According to rev-vdW-DF2//r2SCAN+rVV10, the reaction La-O-H* + Sn(NMe2)4 → La-O-Sn(NMe2)3* + HNMe2 (next cycle's ligand exchange; following O-H* + LaCp3 → O-La(C5H5)2* + CpH and then O-La(C5H5)2* + H2O → O-La(C5H5)(OH)* + CpH and then O-La(C5H5)(OH)* + H2O → O-La(OH)2* + CpH; the grafted La is bonded to two O and two OH of the surface) on SiO2(101) (α-cristobalite, 4.9 single silanols/nm²) (in-plane supercell area of 1.63 nm²) (remark: not checked against measurements; the reference surface relaxed to a lower form; the starting fragment isn't quite the equation's) has a binding energy of the reactant to the surface (negative if bound) of -1.75 eV, an overall reaction energy ΔE (isolated reactants → isolated products) of -1.22 eV, an energy of the adsorbed products relative to the separated reactants, prior to desorption of -1.99 eV and an energy change on desorption of the product molecule (adsorbed → gas) of 0.78 eV.